| Crystal | Case | Method | Remark | net growth per cycle of nickel at a deposition temperature of 300 °C [atoms/nm²] | net growth per cycle of nickel at a deposition temperature of 400 °C [atoms/nm²] |
|---|---|---|---|---|---|
| thermal ALD of nickel on Ni(111) from (η3-allyl)(η5-cyclopentadienyl)nickel, then CH3CH2I, then H2 | doses: 10 Pa for 2 s then 100 Pa for 10 s then 100 Pa for 10 s, with 5 s purges | a mean-field microkinetic model on rev-vdW-DF2 (worse than guessing on published processes) | this model missed its lab check; the model has no sink for the precursor's carbon, so any that stays limits growth; self-limited growth | 2.1 | 2.2 |